Formula  Space group  System  Method  Remark  Result
tetragonal Na<sub>2</sub>Al<sub>2</sub>SiGe  P4mm  Ti<sub>Na</sub> (next to 4 Al, 4 Ge, 4 Na and 1 Si), 1 in 8  PBEsol  -  density of states within about 0.4 eV of the Fermi level 0.299 states/eV per atom; spin polarisation near the Fermi level 17.46 %; net spin moment of the cell 1.825 μB; largest spin moment on one atom 1.008 μB
tetragonal SnCuO<sub>2</sub>  P4mm  -  r2SCAN  doubtful  density of states within about 0.4 eV of the Fermi level 0.343 states/eV per atom
trigonal WZr<sub>3</sub>S<sub>2</sub>Se<sub>6</sub>  P3m1  neutral V<sub>Se</sub> (site 3 of 6), 36-atom cell  LDA  -  density of states within about 0.4 eV of the Fermi level 0.373 states/eV per atom
Al2NP  R-3m  Ge substituting for P, 1 in 7  r2SCAN  -  density of states within about 0.4 eV of the Fermi level 0.177 states/eV per atom
Hf  Cmcm  -  LDA  -  density of states within about 0.4 eV of the Fermi level 0.945 states/eV per atom
cubic Li<sub>2</sub>AgSn  Fm-3m  neutral Sn<sub>Ag</sub>, 32-atom cell  PBE  -  density of states within about 0.4 eV of the Fermi level 0.338 states/eV per atom
monoclinic SbAs<sub>4</sub>  C2/m  -  PBEsol  -  density of states within about 0.4 eV of the Fermi level 0.148 states/eV per atom
trigonal diniobium carbide  P-3m1  -  r2SCAN  -  density of states within about 0.4 eV of the Fermi level 0.412 states/eV per atom
MnFe  Pm-3m  Zn substituting for Mn, 25% Zn  PBE  -  density of states within about 0.4 eV of the Fermi level 1.259 states/eV per atom; spin polarisation near the Fermi level 36.88 %; net spin moment of the cell 11.05 μB; largest spin moment on one atom 1.629 μB
hexagonal Ta<sub>3</sub>WN<sub>4</sub>  P-6m2  Bi<sub>W</sub>, 1 in 4  SCAN  -  density of states within about 0.4 eV of the Fermi level 0.116 states/eV per atom
monoclinic Ni<sub>4</sub>GeSi<sub>3</sub>  Pm  -  optB88-vdW  -  density of states within about 0.4 eV of the Fermi level 0.302 states/eV per atom
trigonal Si<sub>2</sub>CGe  P3m1  Ga<sub>Si</sub> (next to 1 Ge and 3 Si), 25% Ga  GFN1-xTB (tight binding)  -  density of states within about 0.4 eV of the Fermi level 0.229 states/eV per atom